Simulation summary

According to Meep, on r2SCAN+D4, GeSb4S4 in P-3m1 has an extinction ratio of the wire grid at 193 nm of 7.9 dB and a WGP transmission T (λ = 193 nm) of 23 %. At the an index that was given by hand level, Th3OsSe2 in C2/m (gap: HSE06, wavelength: 193, period: 100, width: 30, height: 150) (remark: with an index that was given by hand) shows an extinction ratio of the wire grid at 193 nm of 29.8 dB, a WGP transmission T (λ = 193 nm) of 27 %, a refractive index n of the film at 193 nm of 2.40 and an extinction coefficient k of the film at 193 nm of 1.85.